Calculated properties

amorphous Al2O3 film surface with an areal OH density of 7.2/nm², reaction O-H* + HfCpCl3 → O-Hf(C5H5)Cl2* + HCl (HfCpCl3 = trichloro(cyclopentadienyl)hafnium), 1.11 nm² cell | rev-vdW-DF2//r2SCAN+rVV10 (remark: r2SCAN+rVV10 missed its lab check on barriers; a higher saddle may lie on the way; a lower path may exist; one patch of a glass that a learned potential made; other bonds change too; the slab has a lower form) | ETS − E(separated reactants) -0.74 eV
amorphous HfO2 with 6.7 OH per nm², reaction [C4H9S]* + Hf(NEtMe)4 → NEtMe* + [C4H9S]Hf(NEtMe)3 (Hf(NEtMe)4 = tetrakis(ethylmethylamido)hafnium) at a full inhibitor layer of butanethiol (bound by BuSH + OH* → C4H9S* + H2O; 3.3 per nm²), less one molecule per cell,, 1.19 nm² cell | rev-vdW-DF2//r2SCAN+rVV10 (remark: not checked against measurements; an unconfirmed saddle; one patch of a glass that a learned potential made) | ETS − E(separated reactants) 0.59 eV | activation barrier relative to the adsorbed state 1.61 eV
bare W(110), reaction Mo(PhEt)2 → C16H19Mo* + H* (by C-H scission; Mo(PhEt)2 = bis(ethylbenzene)molybdenum), 1.13 nm² cell | rev-vdW-DF2//r2SCAN+rVV10 (remark: r2SCAN+rVV10 missed its lab check on barriers; a structure isn't fully relaxed; crowded by its periodic images) | ETS − E(separated reactants) -3.25 eV
clean (110) surface of molybdenum, reaction [C6H5O]* + MoCl5 → Cl* + [C6H5O]MoCl4* at a full inhibitor layer of phenol (bound by phenol → C6H5O* + ½ H2; 2.6 per nm²), 1.54 nm² cell | optB88-vdW//r2SCAN+rVV10 (remark: not checked against measurements) | ETS − E(separated reactants) -0.52 eV | reaction energy from the separated reactants to the adsorbed products -0.57 eV
amorphous Si3N4 with 4.3 NH2 and 4.3 NH per nm², reaction [C6H4N3]* + Ru(tmm)(CO)3 → [C6H4N3]Ru(tmm)(CO)2* + CO (Ru(tmm)(CO)3 = tricarbonyl(trimethylenemethane)ruthenium) at a full inhibitor layer of benzotriazole (bound by benzotriazole + NH2* → C6H4N3* + NH3; 3.4 per nm²), 1.16 nm² cell | rev-vdW-DF2//r2SCAN+rVV10 (remark: not checked against measurements; from a constrained structure, not a true saddle; its edge-sharing tetrahedra may be unusually reactive; one patch of a glass that a learned potential made; the slab has a lower form) | ETS − E(separated reactants) 3.62 eV | activation barrier relative to the adsorbed state 4.13 eV
clean (0001) surface of ruthenium, reaction Ru(EtCp)2 → C14H17Ru* + H* (by C-H scission; Ru(EtCp)2 = bis(ethylcyclopentadienyl)ruthenium) at a full inhibitor layer of thiophene (bound by thiophene → C4H4S*; 2.5 per nm²), less one molecule per cell,, 1.57 nm² cell | optB88-vdW//r2SCAN+rVV10 (remark: not checked against measurements; an unconfirmed saddle) | ETS − E(separated reactants) -0.26 eV | activation barrier relative to the adsorbed state 1.03 eV | TS energy on the inhibited surface relative to that on the uninhibited surface, each at its best site 1.42 eV
amorphous TiO2 with 4.1 OH per nm², reaction O-H* + HfCl4 → O-HfCl3* + HCl at a full inhibitor layer of aniline (bound by aniline + OH* → C6H6N* + H2O; 2.7 per nm²), less one molecule per cell,, 1.46 nm² cell | optB88-vdW//r2SCAN+rVV10 (remark: not checked against measurements; one patch of a glass that a learned potential made) | ETS − E(separated reactants) -1.62 eV | activation barrier relative to the adsorbed state 0.77 eV | TS energy on the inhibited surface relative to that on the uninhibited surface, each at its best site -0.24 eV | reaction energy from the separated reactants to the adsorbed products -1.63 eV | net reaction energy with reactants and products at infinite separation -1.25 eV
amorphous Si2N2O with 1.7 NH2, 3.4 OH and 3.4 NH per nm², reaction N-H* + Hf(NMe2)4 → N-Hf(NMe2)3* + HNMe2 (Hf(NMe2)4 = tetrakis(dimethylamido)hafnium), 1.18 nm² cell | ωB97M-V//r2SCAN+rVV10 (remark: r2SCAN+rVV10 missed its lab check on barriers; its edge-sharing tetrahedra may be unusually reactive; one patch of a glass that a learned potential made; the saddle may be that of another motion; the slab has a lower form) | ETS − E(separated reactants) -1.07 eV
clean (111) surface of copper, reaction [C6H6N]* + Hf(OtBu)4 → OtBu* + [C6H6N]Hf(OtBu)3 (Hf(OtBu)4 = tetrakis(tert-butoxo)hafnium) at a full inhibitor layer of aniline (bound by aniline → C6H6N* + ½ H2; 5.4 per nm²), less one molecule per cell,, 1.48 nm² cell | optB88-vdW//r2SCAN+rVV10 (remark: not checked against measurements; a higher saddle may lie on the way; a surface atom is drawn up, over an unknown barrier; an inhibitor lifts off the surface, over an unknown barrier; an unconfirmed saddle) | ETS − E(separated reactants) 1.36 eV | activation barrier relative to the adsorbed state 2.53 eV
bare TiN(100) surface, reaction [C4H9S]* + WCl5 → Cl* + [C4H9S]WCl4 at a full inhibitor layer of butanethiol (bound by BuSH → C4H9S* + ½ H2; 5.6 per nm²), 1.78 nm² cell | rev-vdW-DF2//r2SCAN+rVV10 (remark: not checked against measurements; from a constrained structure, not a true saddle; other bonds change too; the reference layer relaxed to a lower form; the top may be a constrained point on the way into the layer) | ETS − E(separated reactants) 2.32 eV
amorphous SiO2 film surface with an areal OH density of 4.1/nm², reaction [C5H9O2]* + MoO2Cl2 → Cl* + [C5H9O2]MoO2Cl at a full inhibitor layer of pivalic acid (bound by tBuCOOH + OH* → C5H9O2* + H2O; 2.8 per nm²), 1.45 nm² cell | r2SCAN+rVV10 (remark: not checked against measurements; one patch of a glass that a learned potential made; the slab has a lower form) | ETS − E(separated reactants) 1.08 eV | activation barrier relative to the adsorbed state 1.72 eV | net reaction energy with reactants and products at infinite separation 1.49 eV
amorphous MgAl2O4, reaction Mg-O + H2O → Mg-OH + H-O of one molecule with one Mg-O bond, at one 2.08 Å bond picked as typical, with the attacked Mg bonded to 5 O, and the leaving O to 1 Al and 3 Mg at angles of 89°, 109° and 128° to the bond | r2SCAN on r2SCAN+rVV10 geometries (remark: barely checked against measurements; a learned potential made the glass; other bonds change too; probably about 0.2 eV too low, to judge by coupled cluster on molecules; the search is unsure in glasses with a metal) | TS energy (relative to the isolated molecule and bare glass) 1.43 eV